Calculated properties

Ba2TaNb4O9 (space group P4/mmm) was studied in r²SCAN, where its unscreened plasma frequency equals 3.06 eV, its Fermi-surface rms average of vF equals 5.92 ×10⁵ m/s, its ρ·λ equals 31.5 ×10⁻¹⁶ Ω m², its lowest free-carrier plasma energy equals 0.87 eV, its plasma frequency along the direction where it is highest equals 3.69 eV and its figure of merit ρλ along the optimal transport axis equals 21.7 ×10⁻¹⁶ Ω m². Within r²SCAN, InOF (space group Fddd) is found to have a bulk modulus of 159 GPa. Mg12PtIn3 (space group P4/mmm) was studied in r²SCAN, where its reflectivity (450 nm) equals 78 %, its reflectivity (550 nm) equals 81 %, its reflectivity (633 nm) equals 84 % and its reflectivity (650 nm) equals 85 %. Within r²SCAN, Cu5AgZn2 (space group Amm2) is found to have a ratio of absorption cross-section to particle volume for a small sphere suspended in water at wavelengths of 400 to 700 nm of 25 μm²/μm³ and a ratio of absorption cross-section to particle volume for a small sphere suspended in water at wavelengths of 700 to 1350 nm of 1.5 μm²/μm³. Within r2SCAN+rVV10, Ba6Pd2HBr3 (space group C2/m) is found to have an average Bader volume of Ba of 31.7 Å^3, an average Bader volume of Pd of 41.3 Å^3, an average Bader volume of H of 17.8 Å^3 and an average Bader volume of Br of 41.2 Å^3. PdPt3Si4 (space group Pm) was studied in r²SCAN, where its reflectivity (450 nm) equals 46 %, its reflectivity (550 nm) equals 42 %, its reflectivity (633 nm) equals 42 % and its reflectivity (650 nm) equals 42 %. PtCu4 (space group I4/m) was studied in r²SCAN, where its mean Bader effective charge QB of Pt equals -0.73 e and its mean Bader effective charge QB of Cu equals 0.18 e. AgPdSe4 (space group P2/m) was studied in r²SCAN, where its mean atomic volume equals 22.2 Å^3/atom. Y2ScCu2 (space group P4/mbm) was studied in r²SCAN, where its net magnetic moment μ equals 0.35 μB per atom. Within r2SCAN+rVV10, Re2O5(SO4)2 (space group Pbcm) is found to have a mean Bader effective charge QB of Re of 3.05 e, a mean Bader effective charge QB of S of 4.06 e and a mean Bader effective charge QB of O of -1.09 e. Within r²SCAN, AgSO4 (space group P-1) is found to have a Pugh's ratio B/G of 1.87, a longitudinal wave velocity of 3.56 km/s, a transverse elastic wave velocity vt of 1.99 km/s, a Debye-averaged speed of sound of 2.22 km/s, a Debye temperature of 276 K and an amorphous limit of the lattice thermal conductivity of 0.73 W/m-K. Within r²SCAN, Sr2ZnGa3Al4 (space group P-4m2) is found to have a rigidity modulus of 35.0 GPa, a Young modulus of 88.0 GPa, a Poisson's ratio ν of 0.26, a crystallographic density Dx of 4.42 g/cm3, a bulk modulus (K) of 60.1 GPa and a universal anisotropic index of 0.15. Within r²SCAN, Y2Sc4Al3N3 (space group C2/c) is found to have a mean atomic volume of 16.8 Å^3/atom. Within r²SCAN, Eu(SCN)2 (space group C2/c) is found to have a density-of-states mass of conduction electrons of 4.9 mₑ, a Nc at 300 K of 2.7e+20 cm^-3, a gap to the next-higher conduction band in the same spin channel of 0.02 eV, an absolute energy difference between the majority- and minority-spin conduction band edges of 0.25 eV, a valence-band density-of-states effective mass of 18 mₑ and a hole effective density of states (Nv) at 300 K of 1.9e+21 cm^-3. Within r²SCAN, InAsO4 (space group I4_1/a) is found to have an electron effective mass m* of 0.24 mₑ. Pd2Au8Zn (space group C2/m) was studied in r²SCAN, where its number of electrons in occupied 4d states per Pd atom equals 9.5, its Pd 4d-band center vs. EF (occupied states) equals -2.24 eV, its number of electrons in occupied 5d states per Au atom equals 9.8, its Au 5d-band center vs. EF (occupied states) equals -4.43 eV, its number of electrons in occupied 3d states per Zn atom equals 10 and its Zn 3d-band center vs. EF (occupied states) equals -7.79 eV.